Task: estimate the r2SCAN result for Hf2NbGe2 [P4/mbm].
Answer: first-neighbor distance r(Ge–Ge) 2.54 angstrom, shortest Hf–Ge bond length 2.69 angstrom and shortest Nb–Ge bond length 2.72 angstrom